Calculated properties

tetragonal Rb4F2BrCl (P4/m, tetragonal) by PBEsol (remark: doubtful: it includes the strain energy of another functional's geometry) -> heat of formation -2.22 eV atom⁻¹
IrCo2Pt (I-4m2) by SevenNet-l3i5 (machine-learned potential) -> heat of formation -0.04 eV atom⁻¹
LaLuTe6, isolated sheet by SevenNet-0 (machine-learned potential) -> heat of formation -0.99 eV atom⁻¹
TaPtS3Se (Pm), sheet, 1 layer by MACE-MPA-0 (machine-learned potential) (remark: doubtful: it includes the strain energy of another functional's geometry) -> heat of formation -0.61 eV atom⁻¹
rhombohedral Cs2PtCl3Br3 (R3m, rhombohedral) by r²SCAN+D3(BJ) (remark: doubtful: it includes the strain energy of another functional's geometry) -> heat of formation -1.48 eV atom⁻¹
monoclinic Tl2Ti2AsPSe10 (Cm, monoclinic) by AM05 -> heat of formation -0.54 eV atom⁻¹
monoclinic Sn2Si3CGe4 (Cm, monoclinic) by r²SCAN -> heat of formation 0.25 eV atom⁻¹
orthorhombic ordered Cd0.8Hg0.2Te (Imm2, orthorhombic) by r²SCAN (remark: doubtful: it includes the strain energy of another functional's geometry) -> heat of formation -0.49 eV atom⁻¹
SiTeS (I212121) by PW91 -> heat of formation -0.30 eV atom⁻¹
orthorhombic ScNbN2O (Cmmm, orthorhombic) by r²SCAN+rVV10 (remark: doubtful: it includes the strain energy of another functional's geometry) -> heat of formation -1.98 eV atom⁻¹
monoclinic ordered Ge0.4Si0.6 (C2/m, monoclinic) by PBEsol -> heat of formation 0.01 eV atom⁻¹
1T-platinum diselenide by vdW-DF-C09 -> heat of formation -0.30 eV atom⁻¹
CeNi2SiGe (I4mm) by r²SCAN (remark: doubtful: it includes the strain energy of another functional's geometry) -> heat of formation -0.74 eV atom⁻¹
orthorhombic ordered Sn0.5Si0.5O2 (C222_1, orthorhombic) by MACE-MPA-0 (machine-learned potential) -> heat of formation -2.22 eV atom⁻¹
orthorhombic NaLi3AgCl3Br2 (Imm2, orthorhombic) by PET-MAD-S 1.6 (machine-learned potential) -> heat of formation -1.69 eV atom⁻¹
Mg2Zn5CdO8 (P1) by r²SCAN+rVV10 (remark: doubtful: it includes the strain energy of another functional's geometry) -> heat of formation -1.94 eV atom⁻¹